Crystal; Case; Method; Remark; Result
a-In-Ga-Zn-O (In:Ga:Zn = 1:1:2) containing an F_i defect; site occupied as fluoride at defect charge -1, F bound 2.05 Å from Zn and 2.12 Å from In, electron chemical potential at the CBM, ½F2 reference state; HISS; "a learned potential made the glass; not checked against measurements; one site in one model"; energy of formation for charge state -1 -3.71 eV
Mo(CO)5 adsorbed on Si-terminated tetragonal MoSi2(112); -; rev-vdW-DF2; this method missed its lab check; energy of formation from Mo(s), CH4(g), H2O(g) and H2(g) 8.42 eV
amorphous InGaZnO4 containing an O_i defect; at a site where it rests at charge 0 as a peroxide ion, with O bonded to Ga at 1.98 Å, Zn at 2.23 Å, In at 2.25 Å, and O bonded to Ga at 1.97 Å, Zn at 2.43 Å, Fermi level at the conduction band minimum, against ½O2; r2SCAN meta-GGA; "a learned potential made the glass; not checked against measurements, and a related check on crystals missed; a single hole may be bound too weakly; one site in one model"; energy of formation for charge state -1 -0.27 eV
substitutional fluorine impurity (F_O) in amorphous In-Ga-Zn-O of composition In:Ga:Zn = 3:1:1; O site, originally CN = 3 with r(O–In) = 2.03, 2.06, 2.09 Å, EC − EF = 0, w.r.t. ½F2 and ½O2; HISS; "a learned potential made the glass; not checked against measurements; one site in one model; includes a lasting rearrangement of the glass"; energy of formation for charge state -1 0.74 eV
CHCHCHCHC(ads) on Rh(111); -; r²SCAN+rVV10//rev-vdW-DF2; "the same calculation in rev-vdW-DF2 missed its lab check; the slab's lower magnetic state isn't used"; energy of formation from CH4(g) and H2(g) 4.64 eV
interstitial molecular O2 in amorphous indium zinc oxide (In:Zn = 2:1); site next to a void, relaxing at q = 0 to triplet O2 with no O–metal bonds, Fermi level at the CBM, referenced to gas-phase O2; r2SCAN meta-GGA; "a learned potential made the glass; not checked against measurements, and a related check on crystals missed; without dispersion; one site in one model"; "energy of formation for charge state 0 1.03 eV; energy of formation for charge state -1 0.53 eV; energy of formation for charge state -2 0.41 eV"
oxygen vacancy (V_O) close to the interface between amorphous HfO2 and amorphous InGaZnO4; distance to interface 1 = 6.4 Å, in a-InGaZnO4, neighbors 1 × Ga, 2 × In, 1 × Zn, EF − E_VBM(a-InGaZnO4) = 0, μ from the O2 molecule; HSE06 hybrid DFT; "one site in one model; not checked against measurements"; "formation energy for a defect charge of +1 2.17 eV; formation energy for a defect charge of 0 4.15 eV"
CH2CH/TaSi2(10-12) (Si-terminated); -; optB88-vdW//rev-vdW-DF2; the same calculation in rev-vdW-DF2 missed its lab check; energy of formation from CH4(g) and H2(g) 1.61 eV